DFT results

compound	symmetry	case	functional	result
YRu2GeSi	I4mm	+2% biaxial strain in the (001) plane	HSE12+SOC	E<sub>strain</sub> 13.76 meV per atom; mean in-plane stress (negative in compression) 6.419 GPa
Cu2ScAlSe4	I-42m	+1.5% biaxial strain in the (001) plane, other dimensions held	PBEsol	E<sub>strain</sub> 4.798 meV per atom; mean in-plane stress (negative in compression) 2.221 GPa
tellurium	No. 152	+3% [0001]/[1-100] shear strain	PET-OMat-S (machine-learned potential)	E<sub>strain</sub> 2.228 meV per atom; stress in shear 0.710 GPa
SbNO	No. 9	biaxial ε<sub>∥</sub> = -0.5%, (001) plane	PBEsol	E<sub>strain</sub> 0.075 meV per atom; mean in-plane stress (negative in compression) -0.118 GPa